DFT results

initially bare amorphous HfO2, then modified (O replaced by 2 Cl: 0.8 per nm²), recoil ejection of HfCl from the surface, kick along the outward normal to the group HfCl as a whole with ligands that it shared with its neighbours, which has 5 Hf-O and 1 Cl-Hf bonds to the surface and whose Hf lies 1.50 Å below the highest atom, 1.19 nm² cell at 0 K by r2SCAN molecular dynamics (remark: not checked against measurements; a learned potential made the glass) -> outward E_kin of HfClO2 after escape (estimate for 20.46 eV recoil) 0.23 eV, outward E_kin of HfClO2 after escape (estimate for 21 eV recoil) 0.63 eV, outward E_kin of HfClO2 after escape (estimate for 29.05 eV recoil) 10.20 eV
β-Ga2O3 (C2/m), C on O's site next to Sn on Ga's site, charge 0, spin 1/2, on the Ga site with 6 O at a mean 2.00 Å and the O site with 3 Ga at a mean 1.87 Å, about Cs symmetry, nucleus: O with 4 Ga at 1.89 to 2.09 Å, 2.98 Å from the atom with the most spin, mean of 2 alike by HSE06 (remark: this charge is never the stable one) -> atomic p spin population ρ_p (PAW sphere) 0.005 electrons
reaction 5 MoO2Cl2(g) + 11/2 SiH3CH3(g) → Mo5Si3(s) + 5/2 SiCl4(g) + 11/2 CO(g) + 33/2 H2(g) + 9/4 O2(g) by RPBE//rev-vdW-DF2 (remark: this method missed its lab check, putting depositions too far uphill) -> electronic energy of reaction 17.56 eV, free energy change of the reaction at 200 °C, 1 bar of each gas 6.86 eV, free energy change of the reaction at 300 °C, 1 bar of each gas 5.05 eV, free energy change of the reaction at 400 °C, 1 bar of each gas 3.21 eV
amorphous GaZnO_x (Ga/Zn = 2/1), Ga atom (bonded to 4 O; 3.62 Å from the defect) at an O vacancy holding one H (charge +1; as H on metal; the missing O was bonded to 2 Ga and 1 Zn; nearest metals Ga at 1.6 Å, Zn at 2.4 Å, Ga at 2.4 Å, Ga at 3.1 Å and Ga at 3.1 Å) by r²SCAN (remark: not checked against measurements; a learned potential made the glass; without the cell's charged background, about 0.2 eV higher per unit of positive charge; with the core hole its sign may differ) -> initial-state Ga 1s core-level shift (CLS) from the mean Ga binding energy in the defect-free film -0.38 eV, initial-state ΔBE(Ga 1s) vs. the same atom without the defect 0.12 eV
monoclinic Hf0.5Zr0.5O2 (P21/c) alloyed with Sn at 6.25% of the metal sites, clamped to the polar phase's (111) plane at -2% biaxial strain, in its own lowest orientation, one quasi-random Hf15Zr15Sn2O64 cell by r²SCAN (remark: not checked against measurements; the monoclinic phase is strongly distorted) -> shortest pseudocubic lattice parameter 5.052 Å, median of the three pseudocubic lattice parameters 5.169 Å, longest pseudocubic lattice constant 5.376 Å
Mg-Ti co-doped h-BN-like Al0.67Sc0.33N (4.17% Mg, 4.17% Ti of cation sites), constrained to be planar, stress-free, one quasi-random Al28Sc16Ti2Mg2N48 cell by r2SCAN+rVV10 -> V per cation 22.09 Å³, c/a axial ratio 1.243
diffusive transport of indium along the Ir(111)/TiN(111) coincidence interface (TiN terminated by Ti), matched at 16:13 surface cells, rotated by 13.9°, TiN strained by 0.8% and 0.8% by RPBE (remark: the same calculation in r2SCAN missed its lab check; an idealized interface; metastable, as the host can rebuild around the defect) -> energy of the In–vacancy pair on the Ir lattice sites above the In ground-state configuration there 0.93 eV
gaseous Mo(OOH)Br3 by PW6B95-D3(BJ)//ωB97X-D3(BJ) (remark: the singlet is spin-contaminated, so the true gap may be twice this) -> singlet–triplet energy difference (singlet minus triplet) 30.7 kJ mol⁻¹
initially bare Pd(100), after adsorbing 3.3 Cl per nm², removal of one surface atom as PdCl2(g), 1.21 nm² cell by rev-vdW-DF2//r2SCAN+rVV10 (remark: not checked against measurements; an upper bound; its electronic state is in doubt; r2SCAN+rVV10's magnetism here may be an artefact) -> removal energy at the easiest site found, with any ligands taken from the surface 5.68 eV
the reaction ScCp2Cl(g) + 19/4 [AlH(CH3)2]2(g) → Al3Sc(s) + 2 AlCp(g) + 7/2 Al(CH3)3(g) + AlCl(g) + 1/2 H2(g) + 17/2 CH4(g) by RPBE//rev-vdW-DF2 (remark: this method missed its lab check, putting depositions too far uphill) -> electronic energy of reaction 0.46 eV, free energy change of the reaction at 200 °C, 1 bar of each gas -5.02 eV, free energy change of the reaction at 300 °C, 1 bar of each gas -6.20 eV, free energy change of the reaction at 400 °C, 1 bar of each gas -7.34 eV
monoclinic ZrO2 (P21/c), Ir on Zr's site, charge +3, spin 2, about C1 symmetry, nucleus: Ir with 6 O at 1.86 to 2.00 Å, part of the defect and with the most spin by PBEsol on HSE06 geometries (remark: not a gapped ground state in this method) -> net unpaired spin inside the atomic Voronoi polyhedron 1.428 electrons
bulk crystalline SnF4 (I4/mmm), etch reaction SnF4(s) + 3 H(Me2amd)(g) → SnF(Me2amd)3(g) + 3 HF(g) (Me2amd = N,N'-dimethylacetamidinate) by r2SCAN+rVV10 -> ΔE_rxn per atom removed (overall reaction) 2.09 eV